Calculated properties

When ZnIrMg (Imma) is calculated with LDA (remark: doubtful: it includes the strain energy of another functional's geometry), the formation enthalpy is -0.3 eV atom⁻¹.

We ran MEAM (force field) on Fe3Ni5 (Cmmm) and found that its bulk modulus B is 180 GPa.

When carbon dioxide (C2) is calculated with PBEsol, the formation enthalpy is -1.0 eV atom⁻¹.

When In3Au3Sb (R-3) is calculated with MACE-MPA-0 (machine-learned potential) (remark: without LO-TO splitting), the maximum zone-center phonon frequency (no LO-TO splitting) is 133 cm^-1.

We ran HSE06 on InCsBr3(10-10) surface (R-3) (4.7 Å thick film) and found that its conduction band minimum below the vacuum level is 3.1 eV.

We ran r2SCAN on a (110)-cut slab of Zn2AuZr (~9 Å thick) and found that its workfunction is 4.3 eV.

We ran HSE06 on In4Au4Te3Se5 (P1) and found that its density is 6.593 g/cm3, its average nearest-neighbor distance ⟨dNN⟩ is 2.511 Å, its length of lattice vector a is 8.132 Å, its lattice constant b is 8.276 Å, its c-axis length is 8.542 Å and its mean interatomic distance between tellurium and its 3 nearest neighbouring atoms is 2.748 Å.

We ran r²SCAN+SOC on InZnHf2(110) surface (P4/mmm) (10.7 Å thick film) and found that its N(E) within ~0.2 eV of EF is 0.945 states/eV per atom.

When Ga4Pd2CaSrSi2 (C2) is calculated with r2SCAN, the mean interatomic distance between calcium and its 16 nearest neighbouring atoms is 3.300 Å and the mean interatomic distance between strontium and its 16 nearest neighbouring atoms is 3.311 Å.

We ran HISS on YSiO(11-20) surface (R-3m) (9.4 Å thick film) and found that its workfunction is 3.6 eV.

When Al2Ir3Mo(101) surface (P4/mmm) (13.8 Å thick film) is calculated with PBEsol, the surface energy is 2.9 J m-2.

We ran HSE06 on Te_Sb (next to 1 Ga and 3 In) in Ga2In6As5Sb3 (Pm) (1/6 substitution) and found that its computed ε(lowest unoccupied) − ε(highest occupied) is 0.000 eV.

When Ge_Al (site 2 of 2) in defect chalcopyrite Al2HgS4 (1/16 substitution) is calculated with optPBE-vdW (remark: doubtful: it includes the strain energy of another functional's geometry), the substitutional energy is 3.1 eV.

When Ag_Mg in Ti2Zr3Mg (P4/mmm) (1/4 substitution) is calculated with HSE06 (remark: doubtful: it includes the strain energy of another functional's geometry), the substitutional energy is 0.0 eV.

We ran HSE06 on As substituting for C (site 1 of 3) in Si4C3Ge (Pmn21) (1 in 12) and found that its N(E) within ~0.4 eV of EF is 0.107 states/eV per atom.

We ran LDA on HgCu2GeS2Te2(110) surface (Fmm2) (5.8 Å thick film) and found that its conduction band minimum below the vacuum level is 5.2 eV.

When gamma-copper(II) molybdate is calculated with M08-SO (remark: doubtful), the highest spin moment of any atom is 0.834 Bohr magnetons.

When TlBaSb(10-10) surface (P6_3mc) (12.6 Å thick film) is calculated with r2SCAN, the ionisation energy is 3.3 eV.

When HgCd2Se2Te(100) surface (Imm2) (11.0 Å thick film) is calculated with PBEsol, the surface energy is 0.3 J m-2.

We ran PBEsol on In2MgSr8(001) surface (Immm) (16.1 Å thick film) and found that its workfunction is 2.9 eV.

We ran PET-OMAD-S+D3(BJ) (machine-learned potential) on Al2Se5 (C2/m) and found that its bulk modulus B is 31 GPa.

We ran LDA on ordered NiS0.5Se1.5 (C2/m) (remark: doubtful: it includes the strain energy of another functional's geometry) and found that its formation enthalpy is -0.3 eV atom⁻¹.

When WZn2MnO6 (R3) is calculated with MS1 (remark: not the ground state), the highest spin moment of any atom is 4.495 Bohr magnetons.

When AuCdZr2 (P2_1/m) is calculated with PBEsol, the formation enthalpy is -0.3 eV atom⁻¹.